Simulation summary

Within r2SCAN, CaAuGa [No. 62] is found to have a solar absorptivity of a planar surface of 40 %, a localised surface plasmon Q factor (−ε_1/ε_2) for 633 nm light of 0.00, a spectral reflectance at 633 nm of 49 %, a T_vis (daylight, 10 nm thick film) of 26 %, a difference in reflectivity between polarization directions at a wavelength of 633 nm of 10 points and a middle principal plasma frequency normalised by the highest of 0.96.

Within r2SCAN, LiPdIn₂ [No. 225] is found to have a solar absorptivity of a planar surface of 32 %, a localised surface plasmon Q factor (−ε_1/ε_2) for 633 nm light of 0.00, a spectral reflectance at 633 nm of 53 %, a T_vis (daylight, 10 nm thick film) of 20 %, a difference in reflectivity between polarization directions at a wavelength of 633 nm of 0 points and a middle principal plasma frequency normalised by the highest of 1.

Within r2SCAN, Sr₂Mg₃Al [No. 166] is found to have a solar absorptivity of a planar surface of 29 %, a localised surface plasmon Q factor (−ε_1/ε_2) for 300 nm light of 1.15, a spectral reflectance at 300 nm of 61 % and a T_vis (daylight, 10 nm thick film) of 43 %.

PtCu7 [Fm-3m] was studied in r2SCAN+rVV10, where its solar absorptivity of a planar surface equals 27 %.

Mg₂Zn₃Al [No. 194] was studied in r2SCAN, where its solar absorptivity of a planar surface equals 20 %, its localised surface plasmon Q factor (−ε_1/ε_2) for 300 nm light equals 2.93, its spectral reflectance at 300 nm equals 83 %, its T_vis (daylight, 10 nm thick film) equals 10 % and its difference in reflectivity between polarization directions at a wavelength of 300 nm equals 2 points.

ScTh₂Te₄ [No. 12] was studied in r2SCAN+rVV10, where its solar absorptivity of a planar surface equals 64 %, its localised surface plasmon Q factor (−ε_1/ε_2) for 633 nm light equals 0.00, its spectral reflectance at 633 nm equals 28 %, its T_vis (daylight, 200 nm thick film) equals 1 %, its difference in reflectivity between polarization directions at a wavelength of 633 nm equals 5 points and its middle principal plasma frequency normalised by the highest equals 0.88.

BaPt₂Al₂ [No. 129] was studied in r2SCAN, where its solar absorptivity of a planar surface equals 34 %, its localised surface plasmon Q factor (−ε_1/ε_2) for 633 nm light equals 0.84, its spectral reflectance at 633 nm equals 67 %, its T_vis (daylight, 10 nm thick film) equals 37 %, its difference in reflectivity between polarization directions at a wavelength of 633 nm equals 10 points and its ⟨ε_2^inter⟩ (λ = 800–2500 nm) equals 37.1.

InBi [No. 129] was studied in r2SCAN+rVV10, where its solar absorptivity of a planar surface equals 34 %, its localised surface plasmon Q factor (−ε_1/ε_2) for 633 nm light equals 0.50, its spectral reflectance at 633 nm equals 75 %, its T_vis (daylight, 10 nm thick film) equals 14 % and its difference in reflectivity between polarization directions at a wavelength of 633 nm equals 2 points.

Ta₃Al₅C₂ [No. 164] was studied in r2SCAN, where its solar absorptivity of a planar surface equals 27 %, its localised surface plasmon Q factor (−ε_1/ε_2) for 532 nm light equals 0.56, its spectral reflectance at 532 nm equals 73 % and its T_vis (daylight, 10 nm thick film) equals 8 %.

Mg2Zn3Ga [P63/mmc] was studied in r2SCAN, where its solar absorptivity of a planar surface equals 21 %, its localised surface plasmon Q factor (−ε_1/ε_2) for 300 nm light equals 2.70, its spectral reflectance at 300 nm equals 83 %, its T_vis (daylight, 10 nm thick film) equals 10 % and its difference in reflectivity between polarization directions at a wavelength of 300 nm equals 3 points.

Within r2SCAN+rVV10, HfSeI [P42/mmc] is found to have a solar absorptivity of a planar surface of 65 %, a localised surface plasmon Q factor (−ε_1/ε_2) for 633 nm light of 0.00 and a spectral reflectance at 633 nm of 26 %.

LiMg₂Ga [No. 194] was studied in r2SCAN, where its solar absorptivity of a planar surface equals 40 %, its localised surface plasmon Q factor (−ε_1/ε_2) for 250 nm light equals 2.53, its spectral reflectance at 250 nm equals 78 % and its T_vis (daylight, 10 nm thick film) equals 12 %.

YPt₂Al₂ [No. 139] was studied in r2SCAN, where its solar absorptivity of a planar surface equals 30 %, its localised surface plasmon Q factor (−ε_1/ε_2) for 633 nm light equals 1.13, its spectral reflectance at 633 nm equals 72 %, its T_vis (daylight, 10 nm thick film) equals 41 %, its difference in reflectivity between polarization directions at a wavelength of 633 nm equals 7 points and its ⟨ε_2^inter⟩ (λ = 800–2500 nm) equals 35.4.

Within r2SCAN, BaRe2P2 [I4/mmm] is found to have a solar absorptivity of a planar surface of 49 %, a localised surface plasmon Q factor (−ε_1/ε_2) for 532 nm light of 0.00, a spectral reflectance at 532 nm of 44 % and a T_vis (daylight, 10 nm thick film) of 35 %.

Lu₃ScS₂Br₄ [No. 156] was studied in r2SCAN+rVV10, where its solar absorptivity of a planar surface equals 50 %, its localised surface plasmon Q factor (−ε_1/ε_2) for 633 nm light equals 0.00 and its spectral reflectance at 633 nm equals 47 %.

SrCaAl4 [F-43m] was studied in r2SCAN, where its solar absorptivity of a planar surface equals 34 %, its localised surface plasmon Q factor (−ε_1/ε_2) for 633 nm light equals 0.43, its spectral reflectance at 633 nm equals 59 %, its T_vis (daylight, 10 nm thick film) equals 29 %, its difference in reflectivity between polarization directions at a wavelength of 633 nm equals 0 points and its middle principal plasma frequency normalised by the highest equals 1.

Ca₂Pt₂Ga [No. 15] was studied in r2SCAN, where its solar absorptivity of a planar surface equals 44 %, its localised surface plasmon Q factor (−ε_1/ε_2) for 633 nm light equals 0.18, its spectral reflectance at 633 nm equals 53 %, its T_vis (daylight, 10 nm thick film) equals 34 %, its difference in reflectivity between polarization directions at a wavelength of 633 nm equals 30 points and its ⟨ε_2^inter⟩ (λ = 800–2500 nm) equals 36.3.

Within r2SCAN, NbPt2 [Immm] is found to have a solar absorptivity of a planar surface of 40 %, a localised surface plasmon Q factor (−ε_1/ε_2) for 633 nm light of 0.00, a spectral reflectance at 633 nm of 57 % and a T_vis (daylight, 10 nm thick film) of 18 %.

SrNiSn₃ [No. 107] was studied in r2SCAN, where its solar absorptivity of a planar surface equals 39 %, its localised surface plasmon Q factor (−ε_1/ε_2) for 633 nm light equals 0.09, its spectral reflectance at 633 nm equals 60 % and its T_vis (daylight, 10 nm thick film) equals 19 %.

Within r2SCAN, SrIn₃ [No. 194] is found to have a solar absorptivity of a planar surface of 29 %, a localised surface plasmon Q factor (−ε_1/ε_2) for 532 nm light of 1.00, a spectral reflectance at 532 nm of 70 %, a T_vis (daylight, 10 nm thick film) of 25 % and a difference in reflectivity between polarization directions at a wavelength of 532 nm of 13 points.

Within r2SCAN+rVV10, Ba₂SnBi₂ [No. 71] is found to have a solar absorptivity of a planar surface of 53 %, a localised surface plasmon Q factor (−ε_1/ε_2) for 555 nm light of 0.00, a spectral reflectance at 555 nm of 49 %, a T_vis (daylight, 10 nm thick film) of 31 %, a difference in reflectivity between polarization directions at a wavelength of 555 nm of 35 points and a middle principal plasma frequency normalised by the highest of 0.64.

YMgSn [No. 139] was studied in r2SCAN, where its solar absorptivity of a planar surface equals 51 %, its localised surface plasmon Q factor (−ε_1/ε_2) for 633 nm light equals 0.00, its spectral reflectance at 633 nm equals 44 %, its T_vis (daylight, 10 nm thick film) equals 28 %, its difference in reflectivity between polarization directions at a wavelength of 633 nm equals 4 points and its ⟨ε_2^inter⟩ (λ = 800–2500 nm) equals 22.3.

Within r2SCAN+rVV10, Sn₅Sb₄Te₃ [No. 156] is found to have a solar absorptivity of a planar surface of 24 %, a localised surface plasmon Q factor (−ε_1/ε_2) for 633 nm light of 0.67, a spectral reflectance at 633 nm of 74 %, a T_vis (daylight, 10 nm thick film) of 12 %, a difference in reflectivity between polarization directions at a wavelength of 633 nm of 1 points and a ⟨ε_2^inter⟩ (λ = 800–2500 nm) of 61.1.

ThCr2Si2-type BaNi₂As₂ was studied in r2SCAN, where its solar absorptivity of a planar surface equals 49 % and its T_vis (daylight, 200 nm thick film) equals 0.0 %.

Mg₂HfRu₂ [No. 139] was studied in r2SCAN, where its solar absorptivity of a planar surface equals 43 %, its localised surface plasmon Q factor (−ε_1/ε_2) for 633 nm light equals 0.00, its spectral reflectance at 633 nm equals 48 %, its T_vis (daylight, 10 nm thick film) equals 31 %, its difference in reflectivity between polarization directions at a wavelength of 633 nm equals 16 points and its ⟨ε_2^inter⟩ (λ = 800–2500 nm) equals 35.3.

LiTlSb2 [Pmmm] was studied in r2SCAN+rVV10, where its solar absorptivity of a planar surface equals 41 % and its localised surface plasmon Q factor (−ε_1/ε_2) for 300 nm light equals 0.33.

TiTa₈ [No. 139] was studied in r2SCAN, where its solar absorptivity of a planar surface equals 32 %, its localised surface plasmon Q factor (−ε_1/ε_2) for 633 nm light equals 0.71, its spectral reflectance at 633 nm equals 56 % and its luminous transmittance T_lum at a film thickness of 10 nm equals 46 %.

Within r2SCAN, MgPdGa [No. 62] is found to have a solar absorptivity of a planar surface of 31 %, a localised surface plasmon Q factor (−ε_1/ε_2) for 633 nm light of 0.82, a spectral reflectance at 633 nm of 71 % and a T_vis (daylight, 10 nm thick film) of 31 %.

Na₂CdPb [No. 216] was studied in r2SCAN, where its solar absorptivity of a planar surface equals 44 %, its localised surface plasmon Q factor (−ε_1/ε_2) for 555 nm light equals 0.28, its spectral reflectance at 555 nm equals 71 %, its T_vis (daylight, 10 nm thick film) equals 10 %, its difference in reflectivity between polarization directions at a wavelength of 555 nm equals 0 points and its middle principal plasma frequency normalised by the highest equals 1.

YIr3B [Pm-3m] was studied in r2SCAN, where its solar absorptivity of a planar surface equals 50 %, its localised surface plasmon Q factor (−ε_1/ε_2) for 633 nm light equals 0.00, its spectral reflectance at 633 nm equals 43 %, its T_vis (daylight, 10 nm thick film) equals 23 %, its difference in reflectivity between polarization directions at a wavelength of 633 nm equals 0 points and its ⟨ε_2^inter⟩ (λ = 800–2500 nm) equals 18.6.

Within r2SCAN+rVV10, YTe₃ [No. 63] is found to have a solar absorptivity of a planar surface of 42 %, a localised surface plasmon Q factor (−ε_1/ε_2) for 633 nm light of 1.07 and a spectral reflectance at 633 nm of 64 %.

Within r2SCAN, ThAl2 [P6/mmm] is found to have a solar absorptivity of a planar surface of 39 %, a localised surface plasmon Q factor (−ε_1/ε_2) for 800 nm light of 0.00, a spectral reflectance at 800 nm of 60 % and a T_vis (daylight, 10 nm thick film) of 20 %.